Relaxed structures from a DFT study of W on In's site next to interstitial F in InGaZnO4 (P2/m)

They can include metastable forms and reference structures, such as a clean host or a free molecule. Learned potentials proposed many of the starting structures, and made any amorphous part.

A periodic cell (FGa24In23O96WZn24, charge +1, net moment 1 μB), relaxed in HSE06:
169
Lattice="-6.6269 -7.6318 8.5523 -6.6422 7.5823 -8.6074 -3.3892 -9.5682 -8.6349" pbc="T T T"
O -9.995 -1.923 -14.875
Ga -8.387 -2.946 -14.696
O -13.346 -5.767 -12.856
O -6.682 -5.78 -12.754
O -8.361 -2.925 -12.772
O -10.007 -0.048 -12.773
O -9.983 -5.774 -12.686
O -11.655 -2.888 -12.699
O -8.308 2.807 -12.663
In -11.653 -4.777 -11.726
In -8.355 -4.826 -11.665
In -10.007 -1.956 -11.68
In -6.687 -1.966 -11.655
In -8.339 0.885 -11.657
O -11.667 -6.601 -10.713
O -8.362 -1.024 -10.662
O -6.717 -3.876 -10.649
O -10.002 -3.846 -10.56
O -8.357 -6.722 -10.543
Ga -15.01 -6.779 -8.651
Zn -11.707 -6.75 -8.736
Zn -5.046 -6.727 -8.658
Zn -6.697 -3.868 -8.668
Zn -8.34 -1.014 -8.691
Ga -6.741 -9.591 -8.617
Ga -8.393 -6.738 -8.602
Ga -10.031 -3.877 -8.631
Ga -5.02 -1.002 -8.587
Ga -6.676 1.844 -8.573
Ga -13.413 -9.65 -8.484
O -13.429 -7.763 -8.413
O -6.775 -7.709 -8.413
O -8.43 -4.849 -8.396
O -10.058 -1.996 -8.406
O -6.714 3.732 -8.422
O -9.999 -7.666 -8.334
O -11.625 -4.793 -8.283
O -4.977 -4.78 -8.298
O -6.63 -1.917 -8.275
O -8.292 0.921 -8.271
O -6.755 -9.606 -6.473
O -15.048 -6.773 -6.482
O -8.413 -6.752 -6.464
O -11.668 -1.019 -6.462
O -6.697 1.839 -6.455
O -13.387 -9.635 -6.439
O -9.977 -9.555 -6.364
O -11.618 -6.69 -6.353
O -4.965 -6.68 -6.356
O -10.046 -3.867 -6.402
O -3.395 -3.876 -6.444
O -6.613 -3.83 -6.351
O -5.037 -1.011 -6.433
O -8.336 4.698 -6.447
O -13.252 -3.82 -6.299
O -8.269 -0.974 -6.291
O -9.923 1.896 -6.302
Ga -8.362 -10.521 -6.183
Ga -10.015 -7.676 -6.168
Ga -6.638 -1.944 -6.166
Ga -8.299 0.919 -6.158
O -4.909 4.719 -6.243
Zn -11.671 -10.568 -6.076
Zn -5.049 -10.512 -6.08
Zn -13.333 -7.681 -6.077
Zn -6.695 -7.667 -6.086
Ga -3.365 -7.646 -6.1
Ga -11.639 -4.81 -6.149
Zn -8.34 -4.811 -6.079
Ga -4.999 -4.796 -6.146
Zn -9.979 -1.942 -6.076
Zn -3.327 -1.935 -6.075
Zn -4.982 0.932 -6.041
Zn -6.636 3.766 -6.023
O -8.358 -10.523 -4.233
O -10.005 -7.674 -4.219
O -11.647 -4.82 -4.192
O -5.007 -4.801 -4.203
O -6.632 -1.958 -4.222
O -13.134 -1.88 -4.173
O -8.3 0.923 -4.212
O -9.98 -13.394 -4.093
O -11.643 -10.543 -4.095
O -13.291 -7.677 -4.096
O -6.66 -7.635 -4.099
O -8.31 -4.772 -4.084
O -3.283 -1.934 -4.081
O -4.944 0.967 -4.068
O -10.063 -1.833 -4.003
O -11.558 0.764 -3.999
In -11.661 -12.447 -3.077
In -8.345 -12.416 -3.108
In -9.999 -9.58 -3.109
In -6.694 -9.551 -3.11
In -11.644 -6.738 -3.088
In -8.336 -6.709 -3.109
In -5.02 -6.695 -3.073
In -13.311 -3.921 -3.086
In -9.972 -3.871 -3.069
In -6.649 -3.846 -3.083
In -3.344 -3.848 -3.069
W -11.665 -1.031 -3.073
In -8.201 -0.971 -3.125
In -4.935 -0.984 -3.106
In -9.884 1.954 -3.117
In -1.7 -0.964 -3.046
In -6.625 1.888 -3.01
In -3.319 1.894 -3.022
O -11.682 -14.372 -2.095
O -6.715 -11.458 -2.106
O -8.358 -8.622 -2.101
O -9.997 -5.78 -2.083
O -3.369 -5.75 -2.061
O -11.695 -2.893 -2.148
O -5.002 -2.906 -2.081
O -6.519 -0.077 -2.096
O -8.301 -14.374 -2.017
O -9.987 -11.484 -1.977
O -11.643 -8.64 -1.973
O -5.025 -8.597 -1.958
O -13.302 -5.797 -1.967
O -6.673 -5.746 -1.969
O -1.662 -2.867 -1.954
O -8.318 -2.833 -2.001
O -3.305 -0.016 -1.929
F -8.848 0.603 -1.75
O -10.759 -0.512 -1.687
Zn -6.677 -11.475 -0.135
Zn -8.321 -8.612 -0.13
Zn -9.965 -5.764 -0.087
Zn -3.346 -5.732 -0.087
Zn -11.638 -2.904 -0.096
Zn -5.002 -2.874 -0.093
Zn -6.68 -0.034 -0.117
Ga -10 -11.495 -0.036
Ga -5.018 -8.6 -0.031
Ga -6.671 -5.752 -0.031
Ga -8.34 -2.905 -0.024
Ga -1.679 -2.874 0.008
O -8.384 -12.479 0.148
O -9.957 -15.295 0.21
O -10.027 -9.605 0.176
O -11.685 -6.754 0.165
O -5.063 -6.719 0.185
O -6.728 -3.875 0.161
O -9.937 -3.817 0.22
O -8.401 -1.043 0.213
O -1.727 -0.993 0.195
O -6.616 -9.534 0.302
O -8.25 -6.688 0.311
O -3.283 -3.796 0.31
O -4.955 -0.942 0.314
O -11.657 -1.025 0.496
O -8.348 -2.938 2.149
O -6.664 -5.765 2.187
O -9.877 -5.713 2.237
O -8.221 -8.574 2.302
O -4.93 -2.838 2.254
Ga -6.616 -9.532 2.394
Ga -3.308 -3.792 2.441
Zn -8.321 -12.422 2.506
Ga -8.268 -6.686 2.462
Zn -4.972 -6.681 2.537
Ga -9.932 -3.848 2.505
Zn -6.635 -3.826 2.551
O -8.279 -6.692 4.409
In -6.631 -5.72 5.546
O -6.644 -7.706 6.464
Zn -6.634 -7.657 8.509

A periodic cell (FGa24In23O96WZn24, charge +2), relaxed in HSE06:
169
Lattice="-6.6269 -7.6318 8.5523 -6.6422 7.5823 -8.6074 -3.3892 -9.5682 -8.6349" pbc="T T T"
Zn -10.022 -1.992 -17.193
O -9.949 -1.958 -14.941
Ga -8.343 -2.918 -14.669
O -13.415 -5.868 -12.789
O -6.701 -5.765 -12.759
O -8.361 -2.913 -12.759
O -10.009 -0.076 -12.771
O -10.001 -5.768 -12.678
O -11.647 -2.933 -12.666
O -8.304 2.814 -12.639
In -11.674 -4.847 -11.669
In -8.377 -4.817 -11.651
In -10.018 -1.976 -11.626
In -6.705 -1.935 -11.623
In -8.341 0.899 -11.625
O -11.712 -6.771 -10.707
O -8.331 -6.733 -10.565
O -6.731 -3.867 -10.646
O -8.378 -1.016 -10.642
O -10.027 -3.888 -10.541
Ga -13.381 -9.602 -8.677
Zn -11.696 -6.735 -8.711
Zn -8.35 -1.011 -8.654
Ga -8.373 -6.738 -8.61
Zn -5.052 -6.716 -8.603
Ga -10.034 -3.888 -8.589
Zn -6.699 -3.862 -8.649
Ga -5.026 -1 -8.584
Ga -6.67 1.858 -8.571
O -13.439 -7.72 -8.527
O -6.744 -7.706 -8.475
Ga -15.04 -6.775 -8.51
O -8.415 -4.86 -8.42
O -4.977 -4.79 -8.36
O -10.065 -2.007 -8.42
O -6.723 3.75 -8.388
O -9.981 -7.655 -8.348
O -11.654 -4.799 -8.319
O -6.63 -1.921 -8.29
O -8.274 0.931 -8.283
O -13.414 -9.61 -6.523
O -6.718 -9.6 -6.497
O -15.036 -6.773 -6.476
O -8.386 -6.768 -6.489
O -10.05 -3.911 -6.474
O -3.4 -3.892 -6.457
O -11.706 -1.055 -6.503
O -6.676 1.861 -6.461
O -9.96 -9.554 -6.402
O -11.626 -6.707 -6.39
O -6.602 -3.834 -6.363
O -5.046 -1.014 -6.445
O -8.358 4.713 -6.406
O -4.969 -6.671 -6.342
O -13.269 -3.827 -6.317
O -8.263 -0.968 -6.327
O -9.88 1.924 -6.349
O -4.909 4.788 -6.305
Ga -8.337 -10.511 -6.213
Ga -10.001 -7.671 -6.187
Ga -11.654 -4.819 -6.155
Ga -6.646 -1.943 -6.155
Ga -8.274 0.92 -6.154
Zn -11.688 -10.52 -6.122
Zn -13.317 -7.696 -6.052
Zn -6.688 -7.672 -6.057
Ga -3.371 -7.656 -6.074
Zn -8.335 -4.82 -6.076
Ga -4.999 -4.791 -6.104
Zn -9.986 -1.958 -6.05
Zn -3.345 -1.94 -6.081
Zn -4.986 0.923 -6.056
Zn -5.037 -10.518 -6.03
Zn -6.644 3.787 -6.031
F -10.527 0.165 -4.511
O -8.354 -10.504 -4.262
O -10.008 -7.668 -4.247
O -11.656 -4.843 -4.214
O -4.996 -4.806 -4.182
O -6.63 -1.968 -4.214
O -13.229 -1.885 -4.16
O -8.142 0.93 -4.212
O -11.676 -10.479 -4.128
O -13.31 -7.668 -4.09
O -6.632 -7.663 -4.087
O -8.263 -4.843 -4.098
O -9.862 -2.131 -4.073
O -3.31 -1.922 -4.086
O -4.936 0.926 -4.065
O -10.126 -13.396 -4.033
In -8.375 -12.372 -3.192
In -9.837 1.809 -3.195
In -11.72 -12.358 -3.108
In -10.013 -9.554 -3.14
In -6.679 -9.571 -3.092
In -11.653 -6.734 -3.095
In -8.315 -6.738 -3.113
In -13.281 -3.89 -3.082
In -9.939 -3.948 -3.068
In -6.652 -3.859 -3.071
In -3.337 -3.832 -3.061
In -11.507 -1.137 -3.083
In -8.272 -1.023 -3.139
In -4.985 -0.99 -3.088
In -3.338 1.896 -3.074
In -5.013 -6.703 -3.045
In -6.593 1.874 -3.037
O -11.551 -14.428 -2.152
O -6.745 -11.514 -2.12
O -8.362 -8.648 -2.128
O -9.989 -5.826 -2.092
O -3.371 -5.74 -2.052
O -11.633 -2.977 -2.067
O -5 -2.893 -2.086
O -6.652 -0.069 -2.073
O -8.627 -14.475 -2.006
O -9.99 -11.476 -2.026
O -11.644 -8.631 -1.975
O -13.294 -5.778 -1.963
O -6.666 -5.762 -1.952
O -8.293 -2.905 -1.959
O -1.647 -2.826 -1.958
O -9.987 -0.003 -2.027
O -3.254 -0.005 -1.977
O -5.037 -8.614 -1.941
Zn -8.345 -8.622 -0.163
Ga -10.009 -11.499 -0.066
Zn -6.703 -11.472 -0.128
Zn -9.976 -5.769 -0.114
Zn -3.328 -5.72 -0.076
Zn -11.613 -2.927 -0.071
Zn -4.997 -2.876 -0.114
Zn -6.645 -0.032 -0.092
Ga -5.042 -8.628 -0.002
Ga -6.692 -5.744 -0.024
Ga -8.318 -2.89 -0.032
Ga -1.674 -2.861 -0.011
Ga -3.308 -0.018 -0.012
O -8.406 -12.496 0.097
O -1.682 -0.977 0.15
O -10.035 -9.62 0.171
O -11.679 -6.749 0.172
O -5.054 -6.728 0.186
O -6.704 -3.844 0.163
O -11.576 -0.974 0.174
O -8.389 -1.004 0.164
O -9.99 -15.286 0.288
O -6.669 -9.543 0.29
O -8.294 -6.713 0.28
O -9.9 -3.841 0.311
O -3.28 -3.764 0.305
O -4.909 -0.942 0.297
O -6.721 -5.727 2.017
O -8.33 -2.893 2.171
O -9.878 -5.712 2.319
O -4.931 -2.84 2.327
Ga -6.65 -9.533 2.437
O -8.246 -8.539 2.371
Ga -8.27 -6.665 2.408
Zn -4.973 -6.668 2.369
Ga -3.311 -3.798 2.443
Ga -9.92 -3.826 2.457
Zn -6.643 -3.834 2.539
Zn -8.328 -12.406 2.552
O -5.586 -5.957 4.25
O -8.168 -6.556 4.468
In -8.306 -8.6 5.427
W -6.619 -5.666 5.604
O -6.525 -7.372 6.408

A periodic cell (FGa24In23O96WZn24, charge +1, net moment 1 μB), relaxed in HSE06:
169
Lattice="-6.6269 -7.6318 8.5523 -6.6422 7.5823 -8.6074 -3.3892 -9.5682 -8.6349" pbc="T T T"
O -9.953 -1.948 -14.942
Ga -8.349 -2.916 -14.708
O -13.37 -5.843 -12.805
O -6.697 -5.771 -12.758
O -8.36 -2.916 -12.778
O -10.008 -0.071 -12.782
O -9.997 -5.769 -12.678
O -11.647 -2.93 -12.676
O -8.309 2.812 -12.654
In -11.674 -4.847 -11.678
In -8.373 -4.815 -11.661
In -10.016 -1.974 -11.648
In -6.706 -1.937 -11.644
In -8.343 0.898 -11.641
O -11.716 -6.763 -10.694
O -8.376 -1.019 -10.654
O -8.339 -6.727 -10.557
O -6.732 -3.864 -10.648
O -10.02 -3.883 -10.547
Ga -13.376 -9.607 -8.662
Zn -11.687 -6.738 -8.705
Zn -6.701 -3.856 -8.652
Zn -8.351 -1.008 -8.664
Ga -6.704 -9.587 -8.635
Ga -8.371 -6.735 -8.604
Zn -5.044 -6.714 -8.614
Ga -10.028 -3.883 -8.595
Ga -5.032 -0.997 -8.583
Ga -6.68 1.853 -8.573
O -13.422 -7.726 -8.499
O -6.745 -7.703 -8.453
O -8.413 -4.857 -8.415
O -10.061 -2.003 -8.422
O -6.721 3.74 -8.382
O -9.973 -7.66 -8.336
O -11.638 -4.802 -8.316
O -4.984 -4.784 -8.328
O -6.635 -1.917 -8.282
O -8.277 0.925 -8.288
O -13.4 -9.614 -6.511
O -6.725 -9.603 -6.484
O -15.036 -6.774 -6.499
O -8.386 -6.76 -6.476
O -10.047 -3.901 -6.469
O -11.706 -1.052 -6.503
O -9.954 -9.557 -6.384
O -11.614 -6.707 -6.382
O -3.403 -3.878 -6.445
O -5.052 -1.012 -6.43
O -9.884 1.925 -6.36
O -6.69 1.853 -6.449
O -8.351 4.716 -6.421
O -4.962 -6.673 -6.347
O -13.263 -3.84 -6.34
O -6.61 -3.826 -6.349
O -8.268 -0.962 -6.309
O -4.91 4.777 -6.299
Ga -8.336 -10.522 -6.184
Ga -9.995 -7.675 -6.176
Ga -11.645 -4.82 -6.155
Zn -11.682 -10.528 -6.113
Zn -13.327 -7.688 -6.081
Zn -6.683 -7.671 -6.059
Ga -3.356 -7.653 -6.101
Zn -8.338 -4.814 -6.063
Ga -5.002 -4.789 -6.112
Ga -6.653 -1.937 -6.139
Zn -3.345 -1.93 -6.058
Ga -8.289 0.924 -6.121
Zn -5.027 -10.511 -6.047
Zn -9.992 -1.951 -6.031
Zn -4.996 0.925 -6.043
Zn -6.644 3.782 -6.03
F -10.505 0.148 -4.501
O -8.35 -10.525 -4.237
O -10.002 -7.674 -4.236
O -11.652 -4.848 -4.214
O -5.001 -4.802 -4.184
O -6.64 -1.958 -4.199
O -13.23 -1.937 -4.192
O -8.173 0.951 -4.183
O -11.671 -10.482 -4.123
O -13.308 -7.667 -4.105
O -6.635 -7.664 -4.086
O -8.268 -4.841 -4.084
O -9.876 -2.134 -4.057
O -3.3 -1.91 -4.066
O -4.947 0.932 -4.055
O -10.09 -13.341 -4.033
In -11.707 -12.364 -3.097
In -8.366 -12.408 -3.117
In -10.007 -9.564 -3.125
In -6.679 -9.576 -3.09
In -11.655 -6.739 -3.099
In -8.314 -6.738 -3.1
In -5.012 -6.702 -3.052
In -13.284 -3.894 -3.093
In -6.655 -3.853 -3.062
In -3.336 -3.829 -3.061
In -11.544 -1.122 -3.08
In -8.296 -1.007 -3.129
In -4.986 -0.985 -3.072
In -9.907 1.839 -3.138
In -3.341 1.893 -3.056
In -9.946 -3.943 -3.05
In -6.612 1.878 -3.029
O -11.574 -14.406 -2.135
O -6.723 -11.502 -2.1
O -8.358 -8.646 -2.116
O -9.996 -5.827 -2.085
O -3.37 -5.741 -2.055
O -11.644 -2.974 -2.06
O -5 -2.894 -2.078
O -6.662 -0.066 -2.065
O -8.502 -14.394 -2.027
O -10.01 -11.453 -1.989
O -11.651 -8.63 -1.974
O -13.297 -5.782 -1.969
O -6.663 -5.762 -1.951
O -9.999 -0.015 -2.001
O -3.283 0 -1.954
O -5.03 -8.611 -1.945
O -8.296 -2.901 -1.949
O -1.647 -2.845 -1.948
Zn -6.695 -11.474 -0.11
Zn -8.343 -8.619 -0.145
Zn -9.981 -5.77 -0.104
Zn -3.329 -5.72 -0.073
Zn -11.617 -2.928 -0.07
Zn -4.994 -2.878 -0.097
Zn -13.254 -0.051 -0.11
Zn -6.641 -0.035 -0.085
Ga -8.389 -14.354 -0.016
Ga -10.014 -11.486 -0.045
Ga -5.038 -8.623 -0.003
Ga -6.693 -5.743 -0.016
Ga -8.314 -2.894 -0.021
Ga -1.674 -2.863 0.001
O -8.409 -12.481 0.119
O -10.043 -9.604 0.185
O -11.688 -6.749 0.176
O -5.057 -6.725 0.19
O -6.703 -3.848 0.159
O -11.576 -0.977 0.231
O -8.381 -1.009 0.176
O -1.686 -0.976 0.16
O -9.976 -15.286 0.251
O -6.66 -9.54 0.286
O -8.295 -6.706 0.275
O -9.902 -3.84 0.308
O -3.277 -3.769 0.302
O -4.914 -0.942 0.306
O -6.73 -5.725 2.029
O -8.33 -2.901 2.168
O -8.245 -8.544 2.338
O -9.888 -5.715 2.307
O -4.926 -2.844 2.304
Ga -6.648 -9.542 2.439
Ga -8.277 -6.67 2.425
Zn -4.976 -6.666 2.395
Zn -8.329 -12.421 2.526
Ga -9.922 -3.83 2.462
Ga -3.304 -3.796 2.463
Zn -6.637 -3.834 2.576
O -5.555 -5.968 4.261
O -8.203 -6.601 4.458
In -8.282 -8.6 5.471
W -6.665 -5.669 5.558
O -6.57 -7.492 6.404
